DFT results

cubic RbK2BiSe3 (No. 198), V_Se[0], Se-rich by r2SCAN+rVV10 -> ΔEf 2.5 eV